## AlCa2SbO6 (C2/m)
Hartree-Fock+SOC results
lowest q = 0 optical phonon frequency ν_opt (minus sign if imaginary): 57.11 cm^-1

## In2AsPSe8 (P1)
rVV10 results
volume per atom: 28 Å³/atom

## CsLiS (P-6m2), on the lattice of CsLiSe
HSE06+BSE results
refractive index at λ = 589 nm from the Bethe–Salpeter equation: 2.241

## HfVPt2 (Imma)
WC results
volume per atom: 16 Å³/atom

## ZnSnP2 (P-4m2), -0.8% biaxial strain in the (001) plane
rVV10 results
calculated energy band gap: 0.5 eV
measured: unstrained ZnSnP2 (I-42d): band gap = 1.66 eV (298 K, direct)

## ordered In0.5Al0.5P0.5As0.5 (Cm)
evGW@r2SCAN results
calculated energy band gap: 2.1 eV

## GaAl2Zn6V3 (C2/m)
DFT-LDA results
volume per atom: 13 Å³/atom

## CaRb2Cl2I2 (I4/mmm), +2% biaxial strain in the (001) plane
DFT-LDA results
ε_s: 8

## ordered Cs2SiAs1.5P0.5 (Cm)
r2SCAN meta-GGA results
E_f: -0.6 eV per atom

## Au3Ag3Pt2 (Fmmm)
r2SCAN meta-GGA results
DOS within ~0.4 eV of E_F: 0.331 states/eV per atom
largest normal-mode wavenumber at the simulation cell's Brillouin-zone center: 178.8 cm^-1

## ordered Ba0.5Sr0.5ZnOS (P3m1)
r2SCAN meta-GGA results
calculated energy band gap: 3.0 eV

## Pb3CdTe4 (Pmm2)
PET-OMat-S (machine-learned potential) results
volume per atom: 35 Å³/atom